First-principles data

tetragonal Sr2CaPN [#123] by HSE06 with spin–orbit coupling → undoped carriers of each sign (600 K) 7e+14 per cm³